First-principles data

| Crystal | Space group | Case | Method | Result |
|---|---|---|---|---|
| ordered WS$_{1.75}$Se$_{0.25}$ | #156 | +0.8% (0001) biaxial strain | r2SCAN+rVV10 | energy relative to the unstrained cell 2.180 meV/atom; mean in-plane stress, positive in tension 2.344 GPa |
| HfNb$_{2}$Mo$_{3}$N$_{6}$ | #156 | -1.5% [1$\bar{1}$00] uniaxial strain | PET-MAD-S 1.6 (machine-learned potential) | volume 10.5 Å³ per atom |